## intermetallic Ti₂FeGa (#216), on the lattice of Mn2FeGa
PBEsol results
bulk modulus: 307 GPa

## ordered SrZnGe₀.₅Sn₀.₅ (#187)
PBEsol results
bulk modulus: 46 GPa

## Ti3ZrO (Pm-3m)
vdW-DF2 results
bulk modulus: 127 GPa

## CoPt3 (I4/mmm)
LDA results
bulk modulus: 286 GPa

## chromium tantalum zirconium carbide (Cr₂TaZrC₄) (#10)
PBEsol results
remark: not the ground state
bulk modulus: 261 GPa

## intermetallic VRh (#51), on the lattice of TaRh
PBEsol results
bulk modulus: 114 GPa

## CdCu₂Se₃SiTe (#8), at 0.5 GPa
PBEsol results
bulk modulus: 67 GPa

## intermetallic Ru₂RhAl₄ (#166)
PBEsol results
bulk modulus: 172 GPa